DFT-LDA run on Ca₂O₆PbTi (Fm-3m) finished: mh* (harmonic average over directions) = 1.127 m0
r2SCAN+D3(BJ)-ATM run on Na2LiInBr6 (R3) (remark: doubtful) finished: mh* (harmonic average over directions) = 1.633 m0
DFT (PBEsol) run on Bi₂S₅Sr₂ (C2/m) finished: mh* (harmonic average over directions) = 0.305 m0, VRH shear modulus G = 18.60 GPa, E_Hill = 50.04 GPa, frequency of the highest optical mode at Γ in the computed cell = 270.5 1/cm, νH = 0.345, vL (polycrystal) = 3.965 km/s
LMBJ run on Ca₅S₃SeTe (Cm) finished: mh* (harmonic average over directions) = 0.629 m0
GLLB-SC run on ordered Mg₀.₇₅Hg₀.₂₅S (P-43m) finished: mh* (harmonic average over directions) = 0.642 m0
HSE06+D3(BJ) run on BiF₁₂MgSb (P1) (remark: doubtful) finished: mh* (harmonic average over directions) = 4.751 m0
DFT (PBEsol) run on Ba2MgAl2O6 (R-3m) finished: mh* (harmonic average over directions) = 1.176 m0, frequency of the highest optical mode at Γ in the computed cell = 890.6 1/cm
r2SCAN meta-GGA run on AsGeNa (P6₃mc) finished: mh* (harmonic average over directions) = 0.354 m0
r2SCAN meta-GGA run on Zr2Pt2GaBi (I-42d) finished: mh* (harmonic average over directions) = 0.452 m0
DFT (PBEsol) run on BrCl₄IRb₂Se (I4mm) (remark: doubtful) finished: mh* (harmonic average over directions) = 1.107 m0
r2SCAN meta-GGA run on Zr2Pt2GaAs (I-42d) finished: mh* (harmonic average over directions) = 0.517 m0
DFT (PBEsol) run on BeSeTeZn (P3m1) finished: mh* (harmonic average over directions) = 0.322 m0, VRH shear modulus G = 33.80 GPa, E_Hill = 85.93 GPa, c11 = 109.8 GPa, c12 = 41.73 GPa
PBEsol+D3 run on Ba₃GeO₂S₃ (Cmm2) (remark: doubtful) finished: mh* (harmonic average over directions) = 0.564 m0
r2SCAN meta-GGA run on MgCd2Hg2Se5 (R3m) finished: mh* (harmonic average over directions) = 0.132 m0
DFT (PBEsol) run on Cd₄SSe₂Te (P-4m2) finished: mh* (harmonic average over directions) = 0.146 m0, VRH shear modulus G = 15.58 GPa, E_Hill = 42.49 GPa, c11 = 79.31 GPa, c12 = 32.60 GPa
AM05 run on HgPb₃Se₂Te₂ (P3m1) (remark: doubtful) finished: mh* (harmonic average over directions) = 0.505 m0
optPBE-vdW run on Al₃Mg₂O₈Sc (Cm) (remark: doubtful) finished: mh* (harmonic average over directions) = 1.724 m0
LMBJ run on LiTiPtIn (F-43m) finished: mh* (harmonic average over directions) = 1.136 m0
PBEsol+D3 run on AlIn₂PSb₂ (I-4m2) finished: mh* (harmonic average over directions) = 0.083 m0
DFT (PBEsol) run on CdPb₂Se₂Te (P3m1) (remark: doubtful: the gap is so narrow that the bands may be inverted) finished: mh* (harmonic average over directions) = 0.384 m0
r2SCAN meta-GGA run on Ba₃S₆SnSr₂ (C2) (remark: doubtful) finished: mh* (harmonic average over directions) = 1.357 m0
mTASK run on Ca₄S₅Sr₂Te (C2) finished: mh* (harmonic average over directions) = 0.665 m0
MS0 run on C₃HfSi₂ (P3m1) finished: mh* (harmonic average over directions) = 0.510 m0
WC run on BaLi2Se2 (I4/mmm) finished: mh* (harmonic average over directions) = 0.523 m0
DFT (PBEsol) run on ScKTe2 (P-421m) finished: mh* (harmonic average over directions) = 0.561 m0
WC run on Al₃InP₂Sb₂ (P3m1) (remark: doubtful: the gap is so narrow that the bands may be inverted) finished: mh* (harmonic average over directions) = 0.223 m0
DFT (PBEsol) run on AlGa₂O₇Sb (Cm) finished: mh* (harmonic average over directions) = 3.364 m0
r2SCAN meta-GGA run on LiMoNaSe₄ (I-4) finished: mh* (harmonic average over directions) = 1.502 m0
r2SCAN+rVV10 run on Cd3BeS3Te (R3m) (remark: doubtful) finished: mh* (harmonic average over directions) = 0.488 m0
DFT-LDA run on AsMg₄P₂Rb (P4/mmm) finished: mh* (harmonic average over directions) = 0.862 m0, VRH shear modulus G = 16.76 GPa, E_Hill = 42.89 GPa, c11 = 92.40 GPa, c12 = 15.08 GPa
r2SCAN+rVV10 run on BiMg₂O₆Y (R3) (remark: doubtful) finished: mh* (harmonic average over directions) = 3.643 m0
DFT (PBEsol) run on Ca₃Mg₂Se₆Sr (C2) finished: mh* (harmonic average over directions) = 0.382 m0, VRH shear modulus G = 33.11 GPa, E_Hill = 82.35 GPa, frequency of the highest optical mode at Γ in the computed cell = 262.0 1/cm, νH = 0.243, vL (polycrystal) = 4.855 km/s